First-principles data

Crystal; Symmetry; Case; Method; Remark; Result
gas-phase reaction Ti(C5Me5)(OMe)3 → Ti(C5Me5)H(OMe)2 + HCHO; -; -; ωB97M(2)//PBE0-D3(BJ); not checked against measurements; enthalpy of activation at 298 K (one step) 225.5 kJ mol⁻¹
clean Ir(111); -; "O atom (bonded to C, and to Ir of the surface; one of 2 alike) of intact adsorbed W(CO)6, surface coverage 0.98 nm⁻²"; r2SCAN ΔSCF on r2SCAN+rVV10 geometries; "its lab check passed, but had no case like this; at best metastable, as a reacted form is lower"; O 1s core-level binding energy (CLBE, Fermi-level reference, aligned to one measured peak) 531.25 eV
CH3NH2 adsorbate on Al3Ti(110), Al-terminated; -; -; detailed balance with unit sticking on optB88-vdW//rev-vdW-DF2; the same calculation in rev-vdW-DF2 missed its lab check on binding energies; "log10 k_des (s⁻¹) at 200 °C 6.1; log10 k_des (s⁻¹) at 300 °C 7.8; log10 k_des (s⁻¹) at 400 °C 9.0"
clean TiN(100) slab; -; "surface Ti atom (bonded to 5 N and H; 0.1 Å below the adsorbate-free surface's top heavy atom) beside intact adsorbed SiHCl3, surface coverage 0.86 nm⁻²"; r2SCAN ΔSCF on r2SCAN+rVV10 geometries; "its lab check passed, but had no case like this; at best metastable, as a reacted form is lower"; "Ti 2p3/2 relative binding energy (substrate line set to zero) -0.02 eV; Ti 2p3/2 initial-state shift vs. the substrate line 0.05 eV; final-state contribution to the Ti 2p3/2 core-level shift relative to the substrate peak -0.07 eV"
elementary step AlI2* → AlI* + I* at the Al/Ir-terminated (110) surface of IrAl; -; -; RPBE//rev-vdW-DF2; DFT didn't follow the whole path; activation barrier relative to the adsorbed reactant 0.18 eV
elementary step CH3CH2CH3* → CH3CH2CH2* + H* at the Al/Rh-terminated (110) surface of RhAl; -; -; optB88-vdW//rev-vdW-DF2; the same calculation in rev-vdW-DF2 missed its lab check; "activation barrier relative to the adsorbed reactant 0.94 eV; saddle-point energy with respect to the gaseous reactant 0.51 eV"
oxygen vacancy near the GeO2/Ge(001) interface; -; z = 2.5 Å into a-GeO2 (z = 0 at interface 2), bonding neighbors: 2 Ge; hybrid DFT (HSE06); "one site in one model; one charge is only metastable; not converged with the cell's size; this method missed its lab check"; "thermodynamic transition level ε(+1/0) relative to the valence band maximum of amorphous GeO2 2.57 eV; Ec − E(+1/0), amorphous GeO2 2.62 eV"
a single Mo adatom on Ru(0001) under 3% of biaxial tension; -; -; r2SCAN+rVV10; -; "closest Ru separation at the diffusion saddle point (lowest-barrier hop) 2.24 Å; transition-state height above the clean surface's topmost atom, for the lowest-barrier hop 1.57 Å; Bader charge at the saddle point of the lowest-barrier hop 0.48 e; absolute Hirshfeld spin moment of the adatom at the saddle point of the easiest hop 0.00 μB"
Ru2Al3; I4/mmm; titanium substitutional on ruthenium; DFT (r2SCAN); -; "defect relaxation volume (245-site supercell) 5.7 Å3; shortest defect–Ru distance 2.53 Å; displacement of the Ti defect atom from its site center 0.26 Å"
skutterudite BaPt4Ge12; -; geometry optimized at the r²SCAN level; HSE06 + Boltzmann transport with a constant mean free path; the same calculation in r2SCAN missed its lab check; initial slope dρ_H/dB of the ordinary Hall resistivity at 295 K (negative if electron-like) 6.03 ×10⁻¹⁰ m³/C
baddeleyite-type hafnium dioxide; -; phosphorus substitutional on hafnium, most stable configuration of each charge state; hybrid DFT (HSE06); not checked against measurements; "formation energy change ΔE_form at the VBM for defect charge -1 and a -1.5% hydrostatic change in cell volume 125 meV; formation energy change ΔE_form at the VBM for defect charge -1 and a +1.5% hydrostatic change in cell volume -102 meV; change in defect formation energy at -2% biaxial strain in the (001) plane for charge state -1, with the Fermi level at the VBM 123 meV; change in defect formation energy at +2% biaxial strain in the (001) plane for charge state -1, with the Fermi level at the VBM -192 meV; formation energy change ΔE_form at the VBM for defect charge -1 (uniaxial stress ∥ [100], -1% strain) 108 meV; formation energy change ΔE_form at the VBM for defect charge -1 (uniaxial stress ∥ [100], +1% strain) -109 meV"
Si(001)-(2×1):H surface, apart from the reacting sites; -; reaction SiH3CH3(g) → SiH3* + CH3* (dissociative adsorption) at the two atoms of one dimer (bare Ge and bare Ge), slab model with a 2.36 nm² lateral cell; transition-state theory on ωB97M-V//r2SCAN+rVV10; r2SCAN+rVV10 missed its lab check on barriers; "log10 k (s⁻¹) for barrier crossing from the adsorbed state, 800 °C 5.1; log10 k (s⁻¹) for barrier crossing from the adsorbed state, 1000 °C 6.2"
4H-carborundum; P63mc; oxygen interstitial adjacent to an oxygen interstitial, 4H stacking, Q = -1, electron spin 1/2, roughly C1 defect geometry; hybrid DFT (HSE06); this charge is never the stable one; "combined contribution of all carbon atoms to the net spin magnetisation 0.62 electrons; combined contribution of all oxygen atoms to the net spin magnetisation 0.28 electrons; combined contribution of all silicon atoms to the net spin magnetisation 0.10 electrons"
amorphous SiO2 with 4.1 OH per nm²; -; reaction O-H* + HfCp2Cl2 → O-Hf(C5H5)2Cl* + HCl (HfCp2Cl2 = dichlorobis(cyclopentadienyl)hafnium), 1.45 nm² cell, gas at 10 Pa; transition-state theory on ωB97M-V//r2SCAN+rVV10; "r2SCAN+rVV10 missed its lab check on sticking probabilities; a lower path may exist; one patch of a glass that a learned potential made; the adsorbed and transition states count from slightly different forms of the surface; the slab has a lower form"; "Arrhenius activation energy of the reaction from the adsorbed state at 250 °C 0.88 eV; log10(k/s⁻¹) from the adsorbed state at 250 °C 2.8"
Ni(CO)4(g) → Ni(s) + 4 CO(g); -; -; CCSD(T) with measured sublimation enthalpies; -; ΔHr at 298 K 1.86 eV
CO adsorbed at the bare (10-10) facet of AlN; -; adsorbed without dissociation, 1.08/nm²; r2SCAN+rVV10; -; "surface preparation energy (distortion to the adsorption geometry) 0.12 eV; ΔE_def of the adsorbate 0.00 eV; interaction term of the adsorption energy, with adsorbate and surface in their deformed geometries -1.03 eV; adsorption energy contribution from nonlocal vdW correlation -0.13 eV; change in vibrational zero-point energy (ZPE) due to adsorption 0.06 eV; highest harmonic ν̃ of the adsorbate 2153 cm⁻¹"